Compound; Symmetry; System; Theory; Remark; Result
AuPd3; Cmmm; at 3 GPa; optB88-vdW; -; "D(E) averaged from about 0.2 eV below to about 0.2 eV above EF 1.499 states/eV per atom; mean carrier speed at the Fermi energy 2.625 10⁵ m/s"
CrFe2Ru; P4/mmm; +2.4% uniaxial strain along [110], other dimensions held; PBEsol; doubtful; "D(E) averaged from about 0.2 eV below to about 0.2 eV above EF 1.157 states/eV per atom; mean carrier speed at the Fermi energy 3.313 10⁵ m/s; spin polarization around the Fermi energy -30.28 %; largest on-site spin moment 1.429 μB; strain-induced change in total energy 8.696 meV per atom; uniaxial tensile stress (negative in compression) 9.966 GPa"
BaCu3Mg2; P4/mmm; -; AM05; -; D(E) averaged from about 0.2 eV below to about 0.2 eV above EF 0.499 states/eV per atom
InIrRh6; P4/mmm; -1.5% uniaxial strain along [001]; r²SCAN; -; "D(E) averaged from about 0.2 eV below to about 0.2 eV above EF 0.848 states/eV per atom; strain-induced change in total energy 2.682 meV per atom; uniaxial tensile stress (negative in compression) -3.833 GPa"
Hg4SrAs2; R-3m; -; TM; -; D(E) averaged from about 0.2 eV below to about 0.2 eV above EF 0.315 states/eV per atom
AgGd2Zn; P4/mmm; -; optB88-vdW+U+SOC; -; "D(E) averaged from about 0.2 eV below to about 0.2 eV above EF 0.711 states/eV per atom; largest on-site spin moment 6.980 μB; maximum on-site orbital magnetic moment (absolute value) 0.005 μB"
AgZnZr; P-62m; -; PBEsol; -; D(E) averaged from about 0.2 eV below to about 0.2 eV above EF 0.813 states/eV per atom
Hf3OPd; Cmcm; -; GAM; -; D(E) averaged from about 0.2 eV below to about 0.2 eV above EF 0.546 states/eV per atom